Crystal, Space group, System, observed, Theory, Remark, Result
La₄Ba₂As₃N₂, #139, "v_La[0], 33-atom cell", -, DFT (r2SCAN), -, largest shift of a host atom 0.685 Å
Cd₅S₂Se₂Te(010), #8, 6.4 Å film, -, HISS, -, calculated smallest direct gap 2.792 eV
OsMgO₄(010), #65, 6.5 Å film, -, MS-B86bl, doubtful, work function 5.88 eV
Zn₁₀Cu₂Sc, #2, "v_Zn[0] (12-fold site), 26-atom cell", -, HSE03, -, density of states within about 0.4 eV of the Fermi level 0.337 states/eV per atom
TaCs₂Br₆(0001), #164, 18.8 Å film, -, r2SCAN+SOC, -, surface energy 0.05 J/m²
Ba₂CN₂I₂(010), #12, 11.9 Å film, -, HISS, "doubtful: the cells may differ in a second way, such as a distortion that only some of them made, so their differences needn't come from the stated change", calculated band gap 4.56 eV
1T-CoSe₂, -, "2D sheet, 2 layers", "bulk CoSe2 (phase not stated): band gap 0 eV (a metal, no gap)", rVV10, -, calculated band gap 0.00 eV
ScMg₂SbO₆, #146, "v_Sc[0], 40-atom cell", -, r2SCAN+rVV10, -, net spin moment of the cell 3 μB; largest spin moment on one atom 0.685 μB
Ti2Ru4Ni2Al3Si, I4mm, -, -, PET-OMat-S (machine-learned potential), -, bulk modulus 191 GPa
Cd₄P₇Te, #1, far pair, -, DFT (PBEsol), -, interaction energy of the pair (negative for attraction) -0.429 eV
FeAsSe, P21/c, "(001) surface, 10.8 Å film", -, DFT (PBEsol), -, work function 4.95 eV
Ru₂Cu₆Ni, #71, -, -, PBEsol+DMFT, -, largest lasting moment of a d shell in the paramagnet 0.492 μB; largest instantaneous moment of a d shell 1.565 μB; mass enhancement of the quasiparticles 1.417
Sn₃Ni₂IrLa₃(101̄0), #189, 12.8 Å film, -, DFT (r2SCAN), -, work function 2.63 eV
KPbBr3, Cmcm, -, -, DFT (r2SCAN), -, elastic Debye temperature 126.9 K
B1 NpTe(110), -, 4.3 Å film, -, DFT (PBEsol), -, net moment 2.50 μB per atom
Mo₁₃V₂(110), #2, 8.3 Å film, -, hybrid DFT (HSE06), -, density of states within about 0.2 eV of the Fermi level 0.625 states/eV per atom
ZnSc₃C, #63, -, -, hybrid DFT (HSE06), -, bulk modulus 80 GPa
Ag₃Pd₂Pt, #164, -, -, PET-OMat-S (machine-learned potential), -, shear modulus (Hill average) 40.13 GPa; Young's modulus (Hill average) 109.3 GPa; elastic constant C11 200.8 GPa; elastic constant C12 105.0 GPa; elastic constant C13 91.80 GPa; elastic constant C33 208.2 GPa
In5P4As, I-4, "(100) surface, 4.7 Å film", -, HLE16, -, work function 5.09 eV
ZnTe(112̄0), #181, 7.1 Å film, "ZnTe (cubic): ionisation energy 5.76 eV (298 K, photoelectric threshold)", HISS, -, ionization potential 5.42 eV
AuPd₂Te₆(101̄0), #162, 12.3 Å film, -, hybrid DFT (HSE06), -, density of states within about 0.2 eV of the Fermi level 0.394 states/eV per atom
NiMoSrP₂, #119, -, -, TM, doubtful: it includes the strain energy of another functional's geometry, energy of formation -0.77 eV per atom
AlIn₂N₃(101̄0), #164, 8.2 Å film, -, CHGNet 0.3.0 (machine-learned potential), -, surface energy 0.61 J/m²
ordered NiBr₁.₂₅Cl₀.₇₅, #1, -, -, rVV10, -, bulk modulus 24 GPa
Ga₄BaO₇, #15, -, -, DFT (r2SCAN), -, calculated widest gap near the Fermi level 3.087 eV; calculated gap between filled and empty levels 3.087 eV
Sc₅PS₄, #71, -, -, hybrid DFT (HSE06), doubtful: it includes the strain energy of another functional's geometry, energy of formation -2.00 eV per atom
Hg₂AgI₅, #1, "Hg_Ag[0], 32-atom cell, from the pure elements", -, hybrid DFT (HSE06), doubtful: it includes the strain energy of another functional's geometry, defect formation energy 1.27 eV
B20 CoSi, #198, "Ti_Co, 1 in 16", -, DFT (PBEsol), doubtful, substitution energy 1.85 eV
Al₄Co₃Mn(110), #123, 4.0 Å film, -, PBEsol+DMFT, -, largest lasting moment of a d shell in the paramagnet 3.091 μB; largest instantaneous moment of a d shell 3.330 μB
InB₂P₂As(112̄0), #156, 3.5 Å film, -, PET-OMAD-S (machine-learned potential), -, surface energy 0.55 J/m²
NiPS(110), #29, 7.7 Å film, -, DFT (r2SCAN), -, mean distance to the nearest neighbour 2.142 Å; distance between the film's outermost nuclei 7.689 Å; shortest distance between two atoms 2.085 Å
Al₂Cu₇Co, #6, -, -, EAM (force field), -, shear modulus (Hill average) 26.80 GPa; Young's modulus (Hill average) 73.15 GPa; highest zone-centre vibration of the computed cell 373.3 cm⁻¹; energy of mixing from Cu4Al and Co4Al in the R-3m structure 9.486 meV/atom; Poisson's ratio (Hill average) 0.365; longitudinal speed of sound in a polycrystal 4.153 km/s